First-principles data

| Compound | Space group | Functional | Remark | Volume [Å³/atom] |
|---|---|---|---|---|
| NbRhTaTi | P4mm, tetragonal | PET-OMat-S (machine-learned potential) | - | 16.7 |
| Fe8Pt | I4/mmm, tetragonal | DFT-PBEsol | - | 11.7 |
| InRh3 | Pmmn, orthorhombic | DFT-r2SCAN | - | 15.1 |
| ordered Cd0.8Hg0.2S0.2Te0.8 | R3m, rhombohedral | PET-OMAD-S (machine-learned potential) | - | 32.3 |
| Sn2YZn | P4/nmm, tetragonal | PET-MAD-S 1.6 (machine-learned potential) | - | 23.3 |
| S6Sn2Ta | C2/m, monoclinic | r2SCAN+D3(BJ) | - | 22.4 |
| ordered Ba2Sr0.5Ca0.5NBi | Cmmm, orthorhombic | SevenNet-0 (machine-learned potential) | - | 32.8 |
| ordered CoSe1.75S0.25 | R3, rhombohedral | DFT-PBEsol | - | 15.4 |
| FeLiO6Ti2 | R3, rhombohedral | DFT-PBEsol | not the ground state | 10.0 |
| ReS3SeSn | C2/m, monoclinic | rev-vdW-DF2 | - | 20.9 |
| NbRuCo | P63/mmc | DFT-r2SCAN | - | 13.6 |
| Al3Co2Mn | P4/mmm, tetragonal | DFT-r2SCAN | doubtful | 12.0 |
| Cl4Cs2O2Os | I4/mmm, tetragonal | r2SCAN+rVV10 | - | 27.4 |
| Mn5Nb4V | P4/mmm, tetragonal | r2SCAN+rVV10 | - | 13.6 |
| CaGa2SiN4 | I-42m | r2SCAN+rVV10 | - | 11.6 |
| Ce2Ga3Pd4Pt | P-4m2, tetragonal | DFT-PBEsol | - | 18.2 |